Calculated properties

DFT (r2SCAN) predicts that heavily doped InAs (F-43m) with 1.56% substitution of In by Tl ([Tl] = 2.8×10²⁰ cm⁻³) (neutral dopants periodically arranged on sites of -43m symmetry, undoped lattice constants from r2SCAN+rVV10) (remark: not checked against measurements) has a mean bond distance between the thallium atom and its first neighbours of 2.681 Å, a Tl off-centering distance of 0.00 Å and an average nearest-neighbor distance of the replaced atom in the undoped crystal of 2.634 Å.